{"compound": "AgCuBa2", "space_group": "Amm2, #38", "method": "r²SCAN", "V/N [Å^3/atom]": 35}
{"compound": "Co6Mn5V", "space_group": "Cmmm, #65", "method": "r²SCAN", "V/N [Å^3/atom]": 12}
{"compound": "SrTaO2N", "space_group": "Ima2", "method": "r²SCAN", "V/N [Å^3/atom]": 13}
{"compound": "Sn3Cs2Br8", "space_group": "C2/m, #12", "method": "r2SCAN+rVV10", "V/N [Å^3/atom]": 39}
{"compound": "Ru5CoTa6", "space_group": "C2/m, #12", "method": "r²SCAN", "V/N [Å^3/atom]": 16}
{"compound": "K2Dy2USe6", "space_group": "C2/m", "method": "r2SCAN+rVV10", "V/N [Å^3/atom]": 31}
{"compound": "CaRu4Si2", "space_group": "Cmmm", "method": "r²SCAN", "V/N [Å^3/atom]": 16}
{"compound": "NiIrPt6", "space_group": "I4/mmm", "method": "r²SCAN", "V/N [Å^3/atom]": 15}
{"compound": "Zn3Ag2Eu", "space_group": "P6/mmm, #191", "method": "r²SCAN", "V/N [Å^3/atom]": 19}
{"compound": "Ga2Pd2Mg2La", "space_group": "R-3m, #166", "method": "r²SCAN", "V/N [Å^3/atom]": 20}
{"compound": "Co2HTeO6", "space_group": "P1, #1", "method": "r2SCAN+U", "V/N [Å^3/atom]": 11}
{"compound": "Ho4O7BCl", "space_group": "P2_1/c, #14", "method": "r²SCAN", "V/N [Å^3/atom]": 14}